First-principles data

Compound & Case & Theory & Remark & log10(k∞,max/s⁻¹) at 200 °C & log10(k∞,max/s⁻¹) at 300 °C & log10(k∞,max/s⁻¹) at 400 °C \\
\hline
gas-phase reaction AlMe2(hfac) → AlMe2 + hfac & hfac: hexafluoroacetylacetonato & a collision-limit estimate on PBE0-D3(BJ) & not checked against measurements & -41.5 & -30.6 & -22.9 \\
the gas-phase reaction HfCp2(OMe)2 → HfCp2(OMe) + OMe & - & a collision-limit estimate on ωB97M-V//PBE0-D3(BJ) & not checked against measurements & -26.7 & -18.7 & -13.1 \\
gas-phase reaction Ag(iPr-fmd) → Ag + iPr-fmd & iPr-fmd: N,N'-diisopropylformamidinato & a collision-limit estimate on ωB97M-V//PBE0-D3(BJ) & not checked against measurements & -6.3 & -2.2 & 0.7 \\
gas-phase reaction TiCl3(Me-amd) → TiCl3 + Me-amd & Me-amd: N,N'-dimethylacetamidinato & a collision-limit estimate on r2SCAN-D4//PBE0-D3(BJ) & not checked against measurements & -19.5 & -12.8 & -8.0 \\